Computed values

| formula | space group | case | theory | remark | result |
|---|---|---|---|---|---|
| HgTaPd | P4/nmm | - | HSE06 | - | DOS within ~0.2 eV of EF 0.323 states/eV per atom |
| TiGeSi | Cmmm | - | HISS+SOC | - | DOS within ~0.2 eV of EF 0.428 states/eV per atom |
| Mo₃Ru₂Ni | No. 187 | - | r²SCAN | - | DOS within ~0.2 eV of EF 0.812 states/eV per atom |
| Co₂TaSi₂ | No. 139 | - | HISS+SOC | - | DOS within ~0.2 eV of EF 0.282 states/eV per atom |
| AuGaSSe | No. 186 | - | r2SCAN+D3(BJ) | - | DOS within ~0.2 eV of EF 0.659 states/eV per atom |
| LaCo | No. 166 | - | HSEsol | - | DOS within ~0.2 eV of EF 0.591 states/eV per atom; average electron speed at the Fermi level 2.295 10⁵ m/s |
| Pb₄CGe₃ | No. 115 | +1.5% equibiaxial strain in (001) | rev-vdW-DF2 | - | DOS within ~0.2 eV of EF 0.275 states/eV per atom; E_strained − E_unstrained 2.270 meV/atom; ⟨σ∥⟩ (tension positive) 0.759 GPa |
| CoNiSi₂ | No. 31 | - | r²SCAN | - | DOS within ~0.2 eV of EF 0.299 states/eV per atom |
| Hf4Al2CB | P-3m1 | - | MS-PBEl | - | DOS within ~0.2 eV of EF 0.441 states/eV per atom |
| Cu₆Zn₂N | No. 123 | - | HSE06 | - | DOS within ~0.2 eV of EF 0.202 states/eV per atom |
| PdAl₂ | No. 225 | - | PBEsol | - | DOS within ~0.2 eV of EF 0.384 states/eV per atom; average electron speed at the Fermi level 10.60 10⁵ m/s |
| YAuNi | Imma | - | r²SCAN | - | DOS within ~0.2 eV of EF 0.585 states/eV per atom; directionally averaged bare plasma frequency 3.929 eV; bulk resistivity × MFP, directional mean 14.31 10⁻¹⁶ Ω m² |
| PbNbO₃ | No. 221 | - | LDA (VWN) | - | DOS within ~0.2 eV of EF 0.399 states/eV per atom |
| ScAu₂Sn | No. 139 | - | AM05 | - | DOS within ~0.2 eV of EF 0.358 states/eV per atom; average electron speed at the Fermi level 8.747 10⁵ m/s |
| Pd₃FeAg₂ | No. 123 | - | PBEsol | doubtful: it relaxed to a cell whose proportions differ from the given one's by over 8% | DOS within ~0.2 eV of EF 0.613 states/eV per atom; degree of spin polarisation around EF -48.06 %; G_VRH 54.47 GPa; E_VRH 147.1 GPa; elastic stiffness c11 244.6 GPa; elastic stiffness c12 100.8 GPa |
| Co₂ZnSn | No. 225 | +0.8% equibiaxial strain in (110) | HSE06 | - | DOS within ~0.2 eV of EF 0.498 states/eV per atom; degree of spin polarisation around EF -69.70 %; largest local magnetic moment (spin contribution) 1.802 μ_B |